Simulation summary

With HSE06, we obtain for Se(O) in baddeleyite-type hafnium dioxide (charge +3, spin 1/2, on the O site with 3 Hf at a mean 2.08 Å, about C1 symmetry, nucleus: O with 4 Hf at 2.11 to 2.27 Å, 2.89 Å from the atom with the most spin) (remark: this charge is never the stable one) an integrated p spin density inside the atomic PAW sphere of 0.014 electrons.

With HSE06, we obtain for the Si(Al)–Mg(Al) complex in θ-aluminium oxide (charge -1, spin 1/2, on the Al site with 4 O at a mean 1.77 Å and the Al site with 6 O at a mean 1.93 Å, about C1 symmetry, nucleus: O with 1 Si at 1.77 Å and 3 Al at 1.96 to 2.03 Å, 1.77 Å from the atom with the most spin) (remark: this charge is never the stable one) an integrated p spin density inside the atomic PAW sphere of 0.043 electrons.